r2SCAN+rVV10 run on V3Hf2Ta3C8 (Pm, No. 6), +3% biaxial (100) strain at constant perpendicular cell length finished: density of electronic states g(E) within roughly 0.4 eV on either side of the Fermi level = 0.474 states/eV per atom
PBEsol run on LaIr3 (R-3m, No. 166), pressure: 12 GPa finished: density of electronic states g(E) within roughly 0.4 eV on either side of the Fermi level = 0.852 states/eV per atom
PBE+D3(BJ) run on BiSb5Se6 (P3m1, No. 156), in the BiSb5Te6 lattice (remark: doubtful) finished: density of electronic states g(E) within roughly 0.4 eV on either side of the Fermi level = 0.151 states/eV per atom
r2SCAN run on In3B5As8 (Pm, No. 6) finished: density of electronic states g(E) within roughly 0.4 eV on either side of the Fermi level = 0.232 states/eV per atom
PBE run on Fe3Co4Pd5 (Pmmm, No. 47) finished: density of electronic states g(E) within roughly 0.4 eV on either side of the Fermi level = 0.877 states/eV per atom, spin polarization P close to the Fermi level = -64.24 %, highest spin magnetic moment among all atomic sites = 3.109 μ_B
optB86b-vdW run on NbTi3O8 (C2/m, No. 12) (remark: doubtful) finished: density of electronic states g(E) within roughly 0.4 eV on either side of the Fermi level = 0.355 states/eV per atom
PBE+D3(BJ) run on TiMo2VTe8 (Pm, No. 6) finished: density of electronic states g(E) within roughly 0.4 eV on either side of the Fermi level = 0.515 states/eV per atom
LDA run on NbGe2Sb (P3m1, No. 156) finished: density of electronic states g(E) within roughly 0.4 eV on either side of the Fermi level = 0.546 states/eV per atom